a mean-field microkinetic model on RPBE//rev-vdW-DF2 (worse than guessing on published processes) gives ABC-type thermal ALD of Mo on Mo(110) (A = MoH2Cp2, B = HI, C = H₂) (doses: 10 Pa for 2 s then 100 Pa for 10 s then 100 Pa for 10 s, with 5 s purges) (remark: this model missed its lab check; the model has no sink for the precursor's carbon, so any that stays limits growth; no growth of Mo, with solid C favoured; that may be false, as this functional puts deposition too far uphill) a net Mo growth per cycle (100 °C) of 0.00 atoms/nm², a net Mo growth per cycle (200 °C) of 0.00 atoms/nm², a net Mo growth per cycle (300 °C) of 0.037 atoms/nm² and a net Mo growth per cycle (400 °C) of 0.13 atoms/nm².

a mean-field microkinetic model on r²SCAN+rVV10//rev-vdW-DF2 (worse than guessing on published processes) gives the Mo₃Si film grown by thermal ALD from sequential MoBr₄ and SiH₄ exposures, in that order, on Si-terminated Mo₃Si(110) (doses: 10 Pa for 2 s then 100 Pa for 10 s, with 5 s purges) (remark: this model missed its lab check; growth from the precursor alone may be false; some by-products' volatility is assumed; self-limited growth, off the film's composition; the amount may depend on the film's assumed reach; the outcome rests on a by-product's vapour pressure, which is very unsure) a net Mo growth per cycle (400 °C) of 27 atoms/nm² and a net Si growth per cycle (400 °C) of 53 atoms/nm².